{"compound": "Si diffusion along the symmetrical [1-10] tilt boundary (Σ = 3, (111) boundary plane) in face-centred cubic Cu", "method": "RPBE", "remark": "the same calculation in r2SCAN missed its lab check", "Q ∥ [1-10] (incl. any defect formation) [eV]": 1.53, "Q ∥ [11-2] (incl. any defect formation) [eV]": 1.53, "activation energy difference relative to bulk diffusion, along the easiest direction [eV]": -0.03, "lowest grain-boundary diffusion activation energy relative to bulk, including the segregation energy [eV]": -0.04}
{"compound": "gaseous WEtCl5", "system": "name: pentachloro(ethyl)tungsten", "method": "G0W0@ωB97X-D3(BJ)//ωB97X-D3(BJ)", "remark": "not checked against measurements", "E_B of occupied level 7 (numbered from the HOMO, degenerate levels grouped) [eV]": 12.8, "E_B of occupied level 8 (numbered from the HOMO, degenerate levels grouped) [eV]": 13.6, "E_B of occupied level 9 (numbered from the HOMO, degenerate levels grouped) [eV]": 14.0, "E_B of occupied level 10 (numbered from the HOMO, degenerate levels grouped) [eV]": 14.2, "E_B of occupied level 11 (numbered from the HOMO, degenerate levels grouped) [eV]": 14.5, "E_B of occupied level 12 (numbered from the HOMO, degenerate levels grouped) [eV]": 15.2}
{"compound": "loss of one H atom from adsorbed Hf(NH3)Br2 to the Hf/N-terminated HfN(100) surface, leaving Hf(NH2)Br2* and H*", "method": "harmonic transition-state theory on r²SCAN+rVV10//rev-vdW-DF2", "remark": "the same calculation in rev-vdW-DF2 missed its lab check on barriers; the barrier may be too low, as DFT didn't follow the whole path", "lg(k_fwd/s⁻¹) at 200 °C": 6.9, "lg(k_fwd/s⁻¹) at 300 °C": 7.8, "lg(k_fwd/s⁻¹) at 400 °C": 8.4, "300 °C reverse rate constant per site at unit coverages, log10(k/s⁻¹)": -4.5}
{"compound": "SiH2(NHtBu)2 adsorbed on bare rutile TiO2(110)", "system": "coverage 0.65 per nm², reacted: its Si on 1 O, rearranged, and in the adsorbate 1 Si-H bond opened and 1 N-H bond formed", "method": "HSE06-D3//r²SCAN+rVV10", "remark": "not checked against measurements; electrons probably enter the slab's conduction band, so it's sensitive to the cell and method; depends on the slab's thickness; other products may be lower", "reactive adsorption energy E_ads vs. gas-phase adsorbate (more negative = stronger binding) [eV]": -2.46}
{"compound": "hydroxylated α-cristobalite SiO2(101) (4.9 OH/nm², single silanols)", "system": "etch step (*O)Si(CH3)3 + HF(g) + H2O(g) → *OH + H2O(g) + SiF(CH3)3(g) (HF breaking the last Si-O back bond, with H2O as the proton's relay), 1.63 nm² cell", "method": "RPBE//r²SCAN+rVV10", "remark": "not checked against measurements", "E_coads (both molecules before reaction, negative when bound) [eV]": -0.60, "ΔE_rxn with reactants and products at infinite separation [eV]": -0.52, "adsorbed product complex energy with respect to the isolated reactants [eV]": -0.84, "E(both gaseous products desorbed) − E(both adsorbed) [eV]": 0.32}
{"compound": "baddeleyite-type HfO2", "system": "Rh_Hf, charge -2, spin 1/2, about C1 symmetry, nucleus: O with 3 Hf at 2.08 to 2.14 Å, 2.54 Å from the atom with the most spin", "method": "PBEsol on HSE06 geometries", "remark": "the sign means little, as η is near 1", "nuclear quadrupole coupling constant of ¹⁷O [MHz]": -0.59}
{"compound": "alpha-Al2O3", "system": "(Zn_Al–C_Al) defect complex, in its lowest form at each charge", "method": "r²SCAN", "remark": "not checked against measurements", "lowest eigenvalue of the elastic dipole tensor in charge state 0 (positive for lattice expansion) [eV]": 5.5, "intermediate principal elastic dipole component, charge 0 (sign convention: positive = expansive) [eV]": 8.0, "elastic dipole tensor, max. principal value (q = 0, > 0 for expansion) [eV]": 15.4}
{"compound": "Nb(110) slab with a single Sc-for-Nb substitution at 4.6 Å depth", "method": "rev-vdW-DF2", "remark": "this method missed its lab check on pure metals", "substitutional formation energy E_form (Sc supplied by solid scandium, Nb removed to solid niobium) [eV]": 0.60}
{"compound": "Al_5 on β-Si3N4(10-10) (4.5 NH2 nm⁻² and 4.5 NH nm⁻²)", "system": "unreacted with the surface", "method": "r²SCAN+rVV10", "remark": "this method missed its lab check; the flat form isn't level", "relative energy of the upright or heaped isomer with respect to the flat-lying isomer [eV]": -0.31}
{"compound": "clean (10-10) facet of GaN", "system": "ordered monolayer of the amine C6H7N (R-NH2 → RNH2*, R = phenyl), 4.06 molecules per nm², 2 per cell", "method": "rev-vdW-DF2", "remark": "not checked against measurements; protons moved, so the layer isn't quite the equation's product", "reaction energy per molecule relative to the uncoated surface and gas-phase molecules (negative = favorable) [eV]": -2.41, "SAM formation energy per area vs the unfunctionalized surface and gas-phase precursor (favorable when negative) [eV/nm²]": -9.8}
{"compound": "BN", "space_group": "F-43m, no. 216", "system": "Hf_i, in the lowest form on its migration path", "method": "r²SCAN", "remark": "not checked against measurements", "lowest principal value of the elastic dipole tensor for q = +2, E_F = E_VBM (positive = expansive) [eV]": 49.7, "intermediate principal value of the elastic dipole tensor (positive = expansive) for charge state +2, Fermi level at the VBM [eV]": 60.0, "largest principal value of the elastic dipole tensor in charge state +2 with the Fermi level at the VBM (positive for lattice expansion) [eV]": 89.1}
{"compound": "the reaction TiF4(g) + 7/3 (CH3)2NNH2(g) → TiN(s) + 7/3 CH3NCH2(g) + 1/6 N2(g) + NH3(g) + 4 HF(g)", "method": "rev-vdW-DF2", "remark": "this method missed its lab check, putting depositions too far uphill", "E_elec(products) − E_elec(reactants) [eV]": 2.34, "Gibbs reaction energy at 200 °C, all gases at 1 bar each [eV]": -0.88, "Gibbs reaction energy at 300 °C, all gases at 1 bar each [eV]": -1.47, "Gibbs reaction energy at 400 °C, all gases at 1 bar each [eV]": -2.07}
{"compound": "HCOOH(ads) → CHOH(ads) + O(ads) on Ru(0001) with 1.3 nm⁻² of preadsorbed 2,3-dimethylbutadiene", "system": "1.59 nm² cell, dmbd: 2,3-dimethylbutadiene", "method": "harmonic transition-state theory on optB88-vdW//rev-vdW-DF2", "remark": "the same calculation in rev-vdW-DF2 missed its lab check on clean surfaces' barriers", "lg(k_fwd/s⁻¹) at 200 °C": 6.7, "lg(k_fwd/s⁻¹) at 300 °C": 7.6, "lg(k_fwd/s⁻¹) at 400 °C": 8.3}
{"compound": "Zr diffusion in bulk fcc Al", "method": "r²SCAN", "remark": "this method missed its lab check", "relative stability of substitutional Zr (energy above the lowest-energy Zr state there) [eV]": 0.00, "E(Zr_Al + V_Al pair) − E(most stable Zr state there) [eV]": 0.60}
{"compound": "reaction Zr(CH3C(CH2)CH3)Cp2Cl* → ZrCp2Cl* + CH3C(CH2)CH3* on Al-terminated D023-ZrAl3(110)", "method": "harmonic transition-state theory on RPBE//rev-vdW-DF2", "remark": "no saddle was found on the path", "lg(k_fwd/s⁻¹) at 200 °C": 7.9, "lg(k_fwd/s⁻¹) at 300 °C": 9.0, "lg(k_fwd/s⁻¹) at 400 °C": 9.8, "300 °C reverse rate constant per site at unit coverages, log10(k/s⁻¹)": 1.8}
{"compound": "product complex of the gas-phase ligand exchange Mo(CH2CHCH2)Cp(CO)2 + SiH2I2 → MoCpI(CO)2 + SiH2ICH2CHCH2", "system": "singlet", "method": "PW6B95-D3(BJ)//ωB97X-D3(BJ)", "remark": "not checked against measurements", "H − H(separated reactants) at 298 K [kJ mol⁻¹]": -20.8}
{"compound": "near-interface O vacancy in the nitrided SiO2/4H-SiC system on the polar (0001) and (000-1) faces", "system": "0.6 Å into the amorphous SiO2 from interface 2, the C face, (000-1), of 4H-SiC against nitrided SiO2, total charge 0, reaction: Si-C + H2O → Si-OH + H-C", "method": "HISS", "remark": "one path at one site in one model; an end point may not be fully relaxed; may include a change elsewhere in the stack; the path dips below its start; not checked against measurements", "energy of the initial state with respect to the neutral site plus free H2O [eV]": 0.64}
{"compound": "surface reaction SiH2Cl2* → SiH2Cl* + Cl* on CsCl-type RuSi (110), Ru/Si-terminated, carrying 7.2 Cl per nm² beforehand", "system": "0.97 nm² cell", "method": "rev-vdW-DF2", "remark": "not checked against measurements; the layer rearranges into a higher form than its reference, and a lower one may exist", "reaction energy with each species adsorbed separately [eV]": 0.20}
{"compound": "a-GaZnO (Ga:Zn = 5:1)", "system": "Ga atom (bonded to 5 O; 3.15 Å from the defect) at interstitial H (charge -1; as a hydroxyl; nearest metals Ga at 2.3 Å, Ga at 2.3 Å, Zn at 3.0 Å, Ga at 3.0 Å and Ga at 3.1 Å)", "method": "r²SCAN", "remark": "not checked against measurements; a learned potential made the glass; the structure isn't a minimum in HSE06; metals trap two of the electrons; without the cell's charged background, about 0.2 eV higher per unit of positive charge; with the core hole its sign may differ", "Ga 1s BE shift (initial state only) vs. mean Ga BE of the defect-free film [eV]": -0.24, "initial-state ΔBE(Ga 1s) vs. the same atom without the defect [eV]": -0.08}
{"compound": "reactant complex of the gas-phase protolysis Rh(C2H4)2Cp + HBr → Rh(C2H4)2Br + CpH", "system": "singlet", "method": "ωB97X-D3(BJ)", "distance between the H and C atoms that become bonded in the reaction [Å]": 2.79, "Mayer bond order of the H–C bond formed in the reaction": 0.00}
{"compound": "Ga2O3 (amorphous)", "system": "Ga atom (bonded to 4 O; 3.36 Å from the defect) at an O vacancy (charge +2; the missing O was bonded to 4 Ga; nearest metals Ga at 2.1 Å, Ga at 2.2 Å, Ga at 2.3 Å, Ga at 2.5 Å and Ga at 3.4 Å)", "method": "r²SCAN", "remark": "not checked against measurements; a learned potential made the glass; without the cell's charged background, about 0.2 eV higher per unit of positive charge; with the core hole its sign may differ", "Ga 1s BE shift (initial state only) vs. mean Ga BE of the defect-free film [eV]": 0.26, "initial-state ΔBE(Ga 1s) vs. the same atom without the defect [eV]": 0.12}
{"compound": "amorphous InGaZnO_x (In/Ga/Zn molar ratio 4/1/1)", "system": "O atom (bonded to 3 In and 1 Ga; 3.12 Å from the defect) at an O vacancy holding one H (charge +1; as H on metal; the missing O was bonded to 3 In; nearest metals In at 2.1 Å, In at 2.3 Å, In at 2.5 Å, In at 3.1 Å and In at 3.2 Å)", "method": "r²SCAN", "remark": "such values missed their lab check; a learned potential made the glass; the sign means little, as η is near 1", "NQCC C_Q for ¹⁷O [MHz]": -1.92, "electric field gradient asymmetry parameter": 0.91}
{"compound": "an interstitial O2 molecule in amorphous In-Ga-Zn oxide (In:Ga:Zn = 3:1:2)", "method": "r²SCAN", "remark": "a learned potential made the glass; not checked against measurements, and a related check on crystals missed", "standard deviation σ of the (0/-1) transition energy level over sites adjoining voids [eV]": 0.33}
{"compound": "additional tungsten atom in the amorphous LaAlO3 matrix", "system": "charge +4, Fermi level at mid-gap, mean over cells' lowest sites", "method": "PBEsol on r²SCAN geometries", "remark": "not checked against measurements; a learned potential made the glass", "dissolution energy relative to bulk W [eV]": 1.57, "insertion energy relative to an isolated W atom [eV]": -7.58}
{"compound": "bare cubic TaN(100), distorted", "system": "C atom (in C12H30N4W; bonded to N and 3 C; one of 2 alike) of reacted W(NtBu)2(NMe2)2 (split into C10H24N3W (on N and Ta) and C2H6N (on Ta)), coverage 0.65 per nm²", "method": "PBEsol ΔSCF on r²SCAN+rVV10 geometries", "remark": "its lab check passed, but had no case like this; the thin slab distorts; the surface is metastable, as it has a lower form; the slab is probably too thin, so it may be 0.4 eV off; other products may be lower; the hole is probably overscreened in this small cell", "C 1s BE (vs. E_F, one-point calibration to experiment) [eV]": 286.67}
{"compound": "bare Ta(110)", "system": "C atom (bonded to 3 F and C; one of 2 alike) of intact adsorbed hexafluoroacetylacetone (enol), coverage 0.81 per nm²", "method": "r²SCAN on r²SCAN+rVV10 geometries", "ground-state QTAIM charge of C [e]": 1.81, "net Bader charge of the core-ionized carbon atom, core-hole charge included [e]": 0.81, "extra electrons in the adsorbate's Bader volumes with the core hole relative to the ground state (overestimate of charge transfer)": 0.59, "spread of initial-state C 1s binding-energy shifts over like sites (maximum minus minimum) [eV]": 0.27}
{"compound": "cubic Sc2O3", "system": "N_O, charge -1, C1 symmetry", "method": "RPBE at r²SCAN's lattice", "mean separation of the defect's nitrogen atom from 4 neighbouring scandium atoms [Å]": 2.067}
{"compound": "reaction Co(tmeda)Cl2* → Co(CH3N(CH2)CH2CH2N(CH3)CH3)Cl2* + H* on Co/Si-terminated CoSi2(110)", "system": "tmeda: tetramethylethylenediamine", "method": "rev-vdW-DF2", "remark": "this method puts whole depositions too far uphill", "reaction energy with each species adsorbed separately [eV]": -0.49}
{"compound": "wurtzite Zn0.67Mg0.33O with Li on 4.17% of the cation sites and compensating vacancies on 2.08% of the O sites", "system": "stress-free, one quasi-random Zn30Mg16Li2O47 cell, lowest unconstrained path found for polarization reversal in 48 formula units", "method": "LDA", "remark": "not checked against measurements; its saddle is one of uniform reversal", "energy barrier for polarization reversal [meV per formula unit]": 40.9}
{"compound": "single adatom of Os on a one-layer-thick MoTe2 sheet", "method": "r²SCAN+rVV10", "remark": "this method missed its lab check on barriers; the adatom is metastable, as it's lower once it enters or rearranges the surface", "lowest hopping diffusion barrier [eV]": 1.444}
{"compound": "S substituting for Al at the Σ5 (310)[001] symmetric tilt grain boundary in θ-CuAl2", "system": "2.2 solute atoms per nm²", "method": "r²SCAN + Landauer transport", "remark": "this method missed its lab check on pure metals' clean boundaries; may include another fault beside the boundary; may not be converged", "solute contribution to the specific grain boundary resistance [fΩ m²]": 0.337, "area-specific resistance [fΩ m²]": 0.839, "mean electron reflectance [%]": 43.7, "conductance per area from the Landauer formula [×10¹⁵ S/m²]": 0.5205}
{"compound": "gas-phase ligand-exchange reaction NbBr5 + SiCl4 → NbBr4Cl + SiBrCl3", "method": "CCSD(T)//ωB97X-D3(BJ)", "remark": "not checked against measurements", "enthalpy of reaction at 298 K [kJ mol⁻¹]": 8.7}